Computed values

DFT-r2SCAN gives La4Se7S [#1] a formation energy referenced to the P21/c phases of LaSe2 and LaS2 of 0.382 meV per atom.